Simulation summary

Compound & Space group & System & Functional & Remark & Result \\
\hline
4H-SiC & - & V_Si-Mg_Si pair & HSE06 & Mg_Si–v_Si(0) can rearrange into a lower defect; Mg_Si–v_Si can rearrange into a lower defect; v_Si can rearrange into a lower defect & complex binding energy (Mg_Si^{0} + V_Si^{0} ⇌ (Mg_Si–V_Si)^{0}, energy cost of separating the pair) 1.21 eV \\
tetragonal rubidium sodium sulfide (RbNaS) & #129 & point defect Rb_i, Δμ at the growth limit of lowest defect ΔHf & r2SCAN+rVV10 with HSE06 band edges & - & E_form at the VBM (q = +1) -0.98 eV; E_form at the VBM (q = 0) 2.41 eV \\
CdTeSe (Se content 51.4%) & #216 & random alloy & r2SCAN+rVV10 & - & mean first-shell distance R for Cd–Te pairs 2.81 angstrom; mean first-shell distance R for Cd–Se pairs 2.66 angstrom \\
Sr2FeTaO6 & P21/c & (10-1) surface, ending in 2 O over O & r2SCAN+U & - & energy of occupied surface states above the valence band maximum 0.59 eV; tensile surface stress τ averaged over in-plane directions 0.8 N/m \\
Sn7GeO16 & Immm & Al on Ge's site & r2SCAN with HSE06 band edges & further charges may be stable & (0/−) defect level above the top of the valence band 0.93 eV; (0/−) defect level below the bottom of the conduction band 1.91 eV \\
NdP5 & P21/m & (100) surface, ending in Nd over 3 P, from the bulk band edges & r²SCAN & 4f levels left out & ionization energy 3.90 eV \\
delafossite YCuO2 & #166 & point defect V_Y & r2SCAN with HSE06 band edges & further charges may be stable & unpaired electron count at charge -2 1; unpaired electron count at charge -3 0.00 \\
CuAu-I ordered In0.5Ga0.5As & #115 & V_Ga-V_As pair, ordered alloy structure & HSE06 & shallow levels aren't counted & maximum stable defect charge q 0 e; most negative thermodynamically stable charge state -2 e \\
rhombohedral bismuth manganese selenide (Bi6MnSe10) & #166 & (0001) surface, Se-terminated, with Bi, Se, Bi, Se, Se, Bi and Se beneath & r2SCAN+rVV10 & - & calculated surface band gap 0.69 eV \\
monoclinic LaCuTeS & #14 & point defect F_Te & HSE06 & - & (+/0) defect level above the top of the valence band 1.05 eV; (+/0) defect level below the bottom of the conduction band 0.01 eV \\
beta-BaZrF6 & - & point defect Ba_i & r2SCAN with HSE06 band edges & further charges may be stable & zero-phonon energy for hole capture at a centre of charge +1 7.29 eV; relaxation energy for hole capture in charge state +1 1.44 eV; average phonon energy for hole capture in charge state +1 41 meV; classical energy barrier for hole capture by multiphonon emission at charge +1 5.92 eV; emission peak energy for radiative hole capture in charge state +1 5.85 eV; emission FWHM at room temperature for hole capture in charge state +1 0.70 eV \\
rock-salt SrS & Fm-3m & (210) surface, ending in SrS over SrS, from the bulk band edges & HSE06 & - & electron affinity χ 1.78 eV \\
MgHg3Se4 & P-43m & Ni on Mg's site & r2SCAN+rVV10 with HSE06 band edges & - & (+/0) defect level above the top of the valence band 0.23 eV; (+/0) defect level below the bottom of the conduction band 0.54 eV \\
hexagonal intermetallic YScZn2Sn2(10-14) surface & #194 & Zn-terminated, with Sn beneath & r²SCAN & - & tensile surface stress τ averaged over in-plane directions 1.4 N/m \\
L21 Ni2VGa & - & neutral point defect Vac_Ga, Ga-rich limit & r²SCAN & - & unrelaxed defect formation energy 3.06 eV \\
Ba3ZnIn & Cmcm & - & r2SCAN+rVV10 & - & energy cost of exfoliation per unit area (ΔE_exf) 37.1 meV/Å²; exfoliation energy per atom 131 meV per atom; density of states D(EF) of the free-standing layer 0.65 per eV per atom; work function of the layer 2.47 eV; layer height h from lowest to highest nucleus 7.98 angstrom \\